ωB97X-D3(BJ) predicts that gaseous La(vinyl)3 (name: trivinyllanthanum) has a Hirshfeld charge on the La atom of 0.78 e and a Hirshfeld charge on each vinyl ligand of -0.26 e.